## amorphous SiO2 surface bearing 4.1 OH groups per nm², reaction Ru(dmbd)(CO)3 → Ru(dmbd)(CO)2* + CO (Ru(dmbd)(CO)3 = tricarbonyl(2,3-dimethylbutadiene)ruthenium) at a full inhibitor layer of butylphosphonic acid (bound by BuPO3H2 + OH* → PC4H10O3* + H2O; 3.4 per nm²), 1.45 nm² cell
HSE06-D3(BJ)//r2SCAN+rVV10 results
remark: not checked against measurements; from a constrained structure, not a true saddle; one patch of a glass that a learned potential made; the slab has a lower form
apparent activation energy relative to the separated reactants: 4.98 eV
Ea from the adsorbed state: 5.75 eV